First-principles data

A Cl atom (bonded to Al; one of 3 alike) of intact adsorbed AlCl3 on a-SiO2 (4.1 F/nm²) (surface concentration Γ = 0.69 nm⁻²) was studied in HSE06 ΔSCF on r2SCAN+rVV10 geometries (remark: not checked against measurements; one small patch, and a learned potential made the glass; the surface is metastable, as it has a lower form), where its core-level Cl 2p3/2 binding-energy shift (relative to Cl bonded to Al in gaseous AlCl3) equals -1.67 eV. Within HSE06 on r2SCAN geometries, a Ga atom (bonded to 4 O; 3.93 Å from the defect) at an O vacancy with one H 2.7 Å away (charge -1; as H on metal; the missing O was bonded to 2 In and 1 Zn; the metals nearest to the vacant site are Zn at 1.7 Å, In at 1.7 Å, In at 2.3 Å, Zn at 3.2 Å and In at 3.3 Å) in amorphous InGaZnO4 with a low mass density of 5.53 g cm⁻³ (remark: such values missed their lab check; a learned potential made the glass; metals trap two of the electrons, and in HSE06 such forms are almost never as stable as charge +1) is found to have a quadrupole coupling C_Q of ⁷¹Ga of 15.7 MHz. Within r²SCAN, an O atom (bonded to 2 Ga and 1 Zn; 2.73 Å from the defect) at an O vacancy holding one H (charge -1; as H on metal; the missing O was bonded to 2 Ga and 1 Zn; nearest metals Ga at 1.8 Å, Ga at 1.8 Å, Zn at 2.4 Å, Zn at 3.0 Å and Zn at 3.3 Å) in amorphous Ga-Zn-O with Ga:Zn = 1:1 (remark: not checked against measurements; a learned potential made the glass; metals trap two of the electrons; without the cell's charged background, about 0.2 eV higher per unit of positive charge; with the core hole its sign may differ) is found to have an initial-state O 1s binding-energy shift (relative to its element's mean in the defect-free film) of -0.78 eV and an initial-state O 1s binding-energy shift (relative to the same atom without the defect) of -0.10 eV. A C atom (bonded to 3 H and Si; one of 3 alike) of intact adsorbed SiMe3Cl on bare anatase-phase TiO2 (101) substrate (surface concentration Γ = 0.86 nm⁻²) was studied in r2SCAN on r2SCAN+rVV10 geometries (remark: at best metastable, as a reacted form is lower), where its Bader charge of C (ground state) equals -0.73 e, its Bader charge of C (with the core hole, counting its charge) equals -1.40 e, its adsorbate's gain of Bader electrons with the core hole (which overstates the charge transfer) equals 0.07 and its range of the initial-state C 1s shifts over the like atoms (highest less lowest) equals 0.28 eV. An O atom (neighbours Zn at 1.88 Å (which has 3 O), Zn at 1.99 Å (4 O), In at 2.22 Å (5 O), In at 2.39 Å (6 O); 2.98 Å from the defect) at an O vacancy (charge +2; the missing O was bonded to 1 Ga and 2 Zn; nearest metals Zn at 2.1 Å, Zn at 2.3 Å, Ga at 2.9 Å, Zn at 3.1 Å and Zn at 3.2 Å) in amorphous phase of In-Ga-Zn-O with 1:1:4 cation stoichiometry (broadening width 1 eV, energies corrected to reproduce the experimental peak in ZnO) was studied in LAK with a full core hole on r2SCAN geometries (remark: not checked against measurements; a learned potential made the glass), where its peak cross-section of the O K-edge absorption (1st of 3 peaks) equals 1.07 Mb, its peak cross-section of the O K-edge absorption (2nd of 3 peaks) equals 0.73 Mb and its peak cross-section of the O K-edge absorption (3rd of 3 peaks) equals 0.36 Mb. An O atom (bonded to 3 Ga; 3.38 Å from the defect) at an O vacancy holding two H (charge 0; as two H on metals; the missing O was bonded to 3 Ga; nearest metals Ga at 1.6 Å, Ga at 2.0 Å, Ga at 2.1 Å, Ga at 3.0 Å and Ga at 3.6 Å) in amorphous-phase Ga2O3 was studied in HSE06 on r2SCAN geometries (remark: such values missed their lab check; a learned potential made the glass), where its quadrupole coupling C_Q of ¹⁷O equals 5.95 MHz. Aluminum replacing zirconium next to hydrogen at an interstitial site in monoclinic zirconium dioxide (charge +1, spin 1/2, about C1 symmetry, nucleus: Zr with 7 O at 2.02 to 2.33 Å, 2.14 Å from the atom with the most spin) was studied in DD-PBE0 on HSE06 geometries (remark: a lower, rearranged state exists; the isotropic part lacks core polarization), where its axial ⁹¹Zr hyperfine coupling b (A∥ = a + 2b) equals -0.48 MHz. Within dielectric-dependent range-separated hybrid r2SCAN, Te_S in free-standing monolayer Janus 2H-MoSSe is found to have a most stable charge with Fermi level in mid gap of 0.00 e and an only stable charge of 0.00 e. Zinc replacing aluminum next to hydrogen at an interstitial site in α-aluminum oxide (R-3c) (total magnetization (μB): 1 for q = -1, 0 for q = -2) was studied in HSE06 (remark: one charge is never the lowest (negative U); the pair isn't bound at some charges), where its transition level above valence band (-1/-2) equals 5.25 eV and its transition level below conduction band (-1/-2) equals 2.87 eV. Within ωB97M-V/SMD//B3LYP-D4 with no outer waters, aqueous [Co(C5HF6O2)(H2O)4]⁺ (octahedral, quartet, ligand bound by 2 carbonyl O; ligand, in any protonation state: hexafluoroacetylacetonate) is found to have an intrinsic atomic orbital charge on Co of 1.43 e, an intrinsic atomic orbital charge on the hexafluoroacetylacetonate ligand of -0.78 e, a mean intrinsic atomic orbital charge per water ligand of 0.09 e, an intrinsic atomic orbital charge on the most positive H of 0.435 e and a spin population on Co of 2.79. Within LDA, polar orthorhombic (Pca21) ZrO2 with Nd on 6.25% of the cation sites and compensating vacancies on 1.56% of the O sites ((001) film at 0% biaxial strain, one quasi-random Zr30Nd2O63 cell, uniform polarization reversal through the tetragonal structure) (remark: not checked against measurements) is found to have a switching barrier of 33.4 meV per formula unit, an energy of the reversed state relative to the start, with the dopants left in place of 26.2 meV per formula unit and a spontaneous polarization (half the charge switched along c) of 48.2 μC/cm². the gas-phase reaction Ta(GeH3)Cl4 → TaCl4 + GeH3 was studied in a collision-limit estimate on r2SCAN-D4//PBE0-D3(BJ) (remark: not checked against measurements), where its log10 of an upper bound on the high-pressure rate constant in s⁻¹ (200 °C) equals -0.8 and its log10 of an upper bound on the high-pressure rate constant in s⁻¹ (300 °C) equals 2.5.